Computed values

Compound  System  Functional  Remark  Result
P on Si's site with added H near the interface of SiO2 on Si0.75Ge0.25(001) strained to Si  depth in Si0.75Ge0.25 = 3.5 Å, relative to interface 1  HSE06  one site in one model; the passivant doesn't stay bonded at the defect; this method missed its lab check  thermodynamic charge-state transition energy (+2/0) from the valence band top of Si0.75Ge0.25 0.09 eV
Hf on Si's site near the interface of pseudomorphic Si0.75Ge0.25 on Si(001)  in Si0.75Ge0.25, 2.1 Å from interface 1, bonded to 4 Si atoms  TASK  one site in one model; one charge is only metastable; includes a wider rearrangement of the stack  thermodynamic charge-state transition energy (+2/0) from the valence band top of Si0.75Ge0.25 -0.56 eV
V_Ge near the interface of HfO2/SiO2 on Si0.75Ge0.25(001) strained to Si  1.7 Å into the Si0.75Ge0.25 from interface 4, lower (001) Si0.75Ge0.25 surface against SiO2, 4 Si nearest neighbours  r²SCAN  one site in one model; one charge is only metastable; the defect moves or rebonds away from this site; includes a wider rearrangement of the stack; the same calculation in HSE06 missed its lab check  thermodynamic charge-state transition energy (+1/0) from the valence band top of Si0.75Ge0.25 -1.13 eV; thermodynamic charge-state transition energy (0/-2) from the valence band top of Si0.75Ge0.25 0.96 eV; thermodynamic charge-state transition energy (-1/-2) from the valence band top of Si0.75Ge0.25 0.97 eV